First-principles data

Crystal; System; Method; Remark; ¹⁷O quadrupole coupling constant (C_Q) [MHz]
amorphous ternary oxide containing gallium and zinc in a mole ratio of 5 to 1; O atom (bonded to 3 Ga at 1.83 to 1.98 Å) (the lower in coupling of 2 such), sample 7, generated by quenching, no defect introduced; HSE06 on r2SCAN geometries; "such values missed their lab check; a learned potential made the glass"; 5.41
amorphous ternary oxide containing indium and gallium in a mole ratio of 1 to 2; "O atom (bonded to 1 In and 2 Ga; 2.92 Å from the defect) at an O vacancy (charge 0; the missing O was bonded to 1 In and 2 Ga; nearest metals Ga at 1.6 Å, In at 1.7 Å, Ga at 1.9 Å, Ga at 3.0 Å and Ga at 3.4 Å)"; LAK on r2SCAN geometries; "such values missed their lab check; a learned potential made the glass"; 5.05
amorphous ternary oxide containing indium and gallium in a mole ratio of 2 to 1; "O atom (bonded to 2 In and 1 Ga; 3.06 Å from the defect) at interstitial H (charge -1; as H on metal; nearest metals Ga at 1.6 Å, In at 2.3 Å, In at 2.9 Å, In at 3.5 Å and In at 3.6 Å)"; HSE06 on r2SCAN geometries; "such values missed their lab check; a learned potential made the glass; usually not the lowest form at this charge; includes a lasting rearrangement of the glass"; 5.79
underdense amorphous InGaZnO4 of density 5.24 g/cm³; "O atom (bonded to 2 Ga and 1 Zn; to 1 In, 2 Ga and 1 Zn without the defect; 2.51 Å from the defect) at an O vacancy with one H 2.5 Å away (charge -1; as H on metal; the missing O was bonded to 1 In and 2 Zn; the metals nearest to the vacant site are Zn at 1.2 Å, In at 1.9 Å, Zn at 2.8 Å, Ga at 3.1 Å and Ga at 3.4 Å)"; LAK on r2SCAN geometries; "such values missed their lab check; a learned potential made the glass; metals trap two of the electrons, and in HSE06 such forms are almost never as stable as charge +1"; 3.76